Calculated properties

formula & space group & system & method & remark & formation energy [eV] & expt. \\
\hline
ordered Ga$_{0.75}$Al$_{0.25}$P$_{0.5}$As$_{0.5}$ & No. 156 & neutral Al interstitial ($\mathrm{Al_{i}}$), 32-atom cell, from the pure elements & PBE & doubtful: it includes the strain energy of another functional's geometry & 2.44 & - \\
PbMoO$_4$ & No. 15 & neutral O-site vacancy (VO), 24-atom cell, from the pure elements & PBEsol & - & 5.28 & - \\
GaN & - & neutral Ga interstitial ($\mathrm{Ga_{i}}$), 36-atom cell, Ga-rich & PBEsol & - & 8.31 & - \\
SnTiGe2O8 & No. 65 & neutral oxygen vacancy (VO) (next to 2 Ge and 1 Ti), relative to the pure elements, supercell of 24 atoms & LDA & - & 4.91 & - \\
Hg3Li & P63/mmc & neutral Hg vacancy, 24-atom cell, Li-rich & PET-MAD-S 1.6 (machine-learned potential) & - & 0.01 & - \\
BiSbSeTe$_2$ & No. 1 & neutral Se-site vacancy (VSe) (next to 2 Bi and 1 Sb), 30-atom cell, from the pure elements & LDA & - & 1.47 & - \\
Cu$_2$NF & No. 115 & neutral F-site vacancy (VF), 32-atom cell, from the pure elements & PBEsol & doubtful: it includes the strain energy of another functional's geometry & 3.88 & - \\
Li2NiW2O8 & P-1 & neutral O vacancy (next to 2 Li, 1 Ni and 1 W), 26-atom cell, from the pure elements & MS2 & doubtful: it includes the strain energy of another functional's geometry & 5.38 & - \\
MoN & No. 194 & neutral Mo-site vacancy (VMo) (site 1 of 2), 32-atom cell, Mo-rich & MACE-MPA-0 (machine-learned potential) & - & 0.90 & - \\
Na2Be3S4 & P-6m2 & neutral O interstitial, 27-atom cell, from the pure elements & PBEsol & - & -2.43 & - \\
ordered Sn$_{0.5}$Ge$_{0.25}$Si$_{0.25}$O$_2$ & No. 35 & neutral O-site vacancy (VO) (site 3 of 4), 24-atom cell, from the pure elements & PBE & doubtful: it includes the strain energy of another functional's geometry & 3.33 & - \\
FeOF & No. 31 & neutral Fe-site vacancy (VFe), 24-atom cell, from the pure elements & revPBE & doubtful: it includes the strain energy of another functional's geometry & 4.17 & - \\
WO$_2$F$_2$ & - & neutral F-site vacancy (VF) in a sheet, 20-atom cell, from the pure elements & PBEsol & doubtful & 4.50 & - \\
ordered Ge$_{0.5}$Si$_{0.5}$C & No. 160 & neutral C interstitial ($\mathrm{C_{i}}$), 28-atom cell, from the pure elements & PBEsol & - & 5.80 & - \\
ordered LiMg$_{0.75}$Cd$_{0.25}$ & No. 166 & neutral Mg-site vacancy (VMg) (8-fold site), 32-atom cell, from the pure elements & PBE & doubtful: it includes the strain energy of another functional's geometry & 0.70 & - \\
Y2Sc3AlN6 & C2/m & neutral Sc vacancy (site 2 of 2), 36-atom cell, from the pure elements & PBE & - & 8.87 & - \\
RbBe2BO3F2 & R32 & neutral Be vacancy, 36-atom cell, from the pure elements & r2SCAN & - & 10.96 & - \\
ordered Sn$_{0.5}$Ge$_{0.5}$O$_2$ & No. 30 & neutral O-site vacancy (VO) (next to 2 Ge and 1 Sn), 24-atom cell, from the pure elements & PBE & - & 3.44 & - \\
Ge2Si & P3m1 & neutral O interstitial, 36-atom cell, Si-rich & PBE & - & -2.03 & - \\
ordered ZnS$_{0.75}$Se$_{0.25}$ & No. 156 & neutral S-site vacancy (VS) (site 1 of 3), 32-atom cell, from the pure elements & PBEsol+D3 & doubtful: it includes the strain energy of another functional's geometry & 4.40 & - \\
MoTaTe4 & P-6m2 & neutral Mo-on-Ta antisite, 24-atom cell, from the pure elements & PET-OMAD-S (machine-learned potential) & doubtful: it includes the strain energy of another functional's geometry & 0.28 & - \\
hexagonal close-packed Ir & - & neutral monovacancy (VIr), 36-atom cell, from the pure elements & MACE-MPA-0 (machine-learned potential) & - & 1.44 & Ir (Fm-3m): vacancy formation energy 1.97 eV \\
ordered Ba$_{0.5}$Sr$_{0.5}$NbO$_3$ & No. 65 & neutral O-site vacancy (VO) (site 2 of 2), 30-atom cell, from the pure elements & MACE-MPA-0 (machine-learned potential) & - & 5.65 & - \\
ordered W$_{0.75}$Mo$_{0.25}$Ge$_{0.25}$Si$_{1.75}$ & No. 25 & neutral Ge-on-Si antisite defect (GeSi) (site 1 of 5), 24-atom cell, from the pure elements & r2SCAN & - & 0.73 & - \\
willemite-II Si$_3$N$_4$ & - & neutral N-site vacancy (VN), 28-atom cell, N-rich & r2SCAN+rVV10 & doubtful: it includes the strain energy of another functional's geometry & 6.10 & - \\
GeSi9 & Cm & neutral Si vacancy (site 2 of 9), 30-atom cell, Si-rich & r2SCAN & - & 4.13 & - \\
In3PAsSb & Pm & neutral In-on-As antisite (site 1 of 2), 24-atom cell, from the pure elements & LDA & doubtful: it includes the strain energy of another functional's geometry & 1.23 & - \\
Cs$_3$NbO$_8$ & No. 121 & neutral Cs-site vacancy (VCs) (8-fold site), 48-atom cell, from the pure elements & MACE-MPA-0 (machine-learned potential) & - & 2.78 & - \\
Sr$_2$TiTaO$_6$ & No. 123 & neutral Sr-site vacancy (VSr), 30-atom cell, from the pure elements & PBE & - & 2.60 & - \\
Pb$_2$F$_2$ClBr & No. 99 & neutral O interstitial defect ($\mathrm{O_{i}}$), 24-atom cell, from the pure elements & PBEsol & - & 1.04 & - \\
sinoite (Si$_2$N$_2$O) & - & neutral O-site vacancy (VO), 30-atom cell, from the pure elements & MACE-MPA-0 (machine-learned potential) & - & 6.12 & - \\
GeSb$_2$Se$_2$Te$_2$ & No. 160 & neutral H interstitial defect ($\mathrm{H_{i}}$), 28-atom cell, from the pure elements & r2SCAN+rVV10 & - & 0.70 & - \\